CuKCs2F6 [Fm-3m], -2.4% (111) biaxial strain / PBEsol+DMFT / largest lasting moment of a d shell in the paramagnet: 1.792 μB / largest instantaneous moment of a d shell: 1.840 μB
Rh4LaMg [F-43m] / PBEsol+DMFT / largest lasting moment of a d shell in the paramagnet: 0.102 μB / largest instantaneous moment of a d shell: 1.233 μB / mass enhancement of the quasiparticles: 1.202
PbMnO3 [R-3] / PBEsol+DMFT / largest lasting moment of a d shell in the paramagnet: 2.930 μB / largest instantaneous moment of a d shell: 3.127 μB
alpha-titanium / PBEsol+DMFT / largest lasting moment of a d shell in the paramagnet: 0.139 μB / largest instantaneous moment of a d shell: 1.680 μB / mass enhancement of the quasiparticles: 1.211
delafossite CoPdO2 / PBEsol+DMFT / largest lasting moment of a d shell in the paramagnet: 0.061 μB / largest instantaneous moment of a d shell: 1.030 μB / mass enhancement of the quasiparticles: 1.226
LaCoSi3 [Fmm2] / PBEsol+DMFT / largest lasting moment of a d shell in the paramagnet: 0.065 μB / largest instantaneous moment of a d shell: 1.340 μB / mass enhancement of the quasiparticles: 1.099
ordered Fe3Sn0.5Si0.5 [P4/mmm] / PBEsol+DMFT / largest lasting moment of a d shell in the paramagnet: 2.382 μB / largest instantaneous moment of a d shell: 2.624 μB
WNbSi2C4 [P3m1] / PBEsol+DMFT / largest lasting moment of a d shell in the paramagnet: 0.049 μB / largest instantaneous moment of a d shell: 1.629 μB / mass enhancement of the quasiparticles: 1.025